When C diffusion in tetragonal WSi₂ from the subsurface toward the Si-terminated (112) facet (C areal density 1.2 nm⁻², from the energetically preferred site 2.15–4.3 Å below the surface to that in the top 2.15 Å) is calculated with RPBE on rescaled rev-vdW-DF2 geometries (remark: not checked against measurements; a host atom moved far off its site; the saddle leads to a state with a displaced host atom; not the effective barrier, as the route passes a lower minimum that would trap the atom), the E_TS − E_IS without zero-point energy is 0.39 eV.
We ran rev-vdW-DF2 on outward diffusion of B at the Co/Si-terminated CoSi(100) surface (1.3 B atoms/nm², from its most stable site 2.15 to 4.3 Å deep to that up to 2.15 Å deep) (remark: not checked against measurements; metastable, as a structure with a displaced host atom lies lower; the saddle leads to a state with a displaced host atom; not the effective barrier, as the route passes a lower minimum that would trap the atom) and found that its E_TS − E_IS without zero-point energy is 0.09 eV.
We ran r²SCAN+rVV10 on rescaled rev-vdW-DF2 geometries on inward diffusion of N at the Al/Rh-terminated RhAl(110) surface (the most weakly bound atom of an adsorbed layer of 5.3 N atoms/nm² (4 per cell), with the others left on the surface, from its most stable site up to 2.15 Å deep to that 2.15 to 4.3 Å deep) (remark: not checked against measurements; not the effective barrier, as the route passes a lower minimum that would trap the atom) and found that its E_TS − E_IS without zero-point energy is 1.87 eV.
When outward diffusion of N at the Si-terminated NiSi2(111) surface (the most weakly bound atom of an adsorbed layer of 5.9 N atoms/nm² (3 per cell), with the others left on the surface, from its most stable site 2.58 to 5.16 Å deep to that up to 2.58 Å deep) is calculated with r²SCAN+rVV10 on rescaled rev-vdW-DF2 geometries (remark: not checked against measurements; the layer reconstructs the surface, and other reconstructions may be lower; a whole plane shifted sideways, so it may depend on the slab's size; not the effective barrier, as the route passes a lower minimum that would trap the atom), the E_TS − E_IS without zero-point energy is 0.46 eV.
We ran rev-vdW-DF2 on Cl migration toward the Co/Si-terminated (110) face of CoSi₂ from just beneath it (Cl areal density 1.2 nm⁻², from the energetically preferred site 2.15–4.3 Å below the surface to that in the top 2.15 Å) (remark: not checked against measurements; metastable, as a structure with a displaced host atom lies over 1 eV lower; a lower route may have been missed; the saddle leads to a state with a displaced host atom; not the effective barrier, as the route passes a lower minimum that would trap the atom) and found that its E_TS − E_IS without zero-point energy is 0.49 eV.
When out-diffusion of O toward the Si-terminated hexagonal MoSi₂(101̄1) surface (4 O adatoms per cell (5.6 nm⁻²), the most weakly bound one resurfacing from its preferred site at most 2.15 Å deep to its preferred surface site while the rest remain adsorbed) is calculated with RPBE on rescaled rev-vdW-DF2 geometries (remark: not checked against measurements; the saddle leads to a state with a displaced host atom; not the effective barrier, as the route passes a lower minimum that would trap the atom), the E_TS − E_IS without zero-point energy is 0.00 eV.